HSE06 with spin-orbit coupling where it matters, at 300 K gives AgGa3P2Se2 (P-4m2) a density-of-states mass of the holes in HSE06 of 0.80 mₑ.
HSE06 with spin-orbit coupling where it matters, at 300 K gives ZnBeTe2 (P-4m2) a density-of-states mass of the holes in HSE06 of 0.35 mₑ.
HSE06 with spin-orbit coupling where it matters, at 300 K gives chalcopyrite BeGeAs2 a density-of-states mass of the holes in HSE06 of 0.41 mₑ.
HSE06 with spin-orbit coupling where it matters, at 300 K gives ordered In0.25Al0.75N (Cm) a density-of-states mass of the holes in HSE06 of 3.30 mₑ.
HSE06 with spin-orbit coupling where it matters, at 300 K gives monoclinic Cu2GeS3 (Cc) a density-of-states mass of the holes in HSE06 of 1.19 mₑ.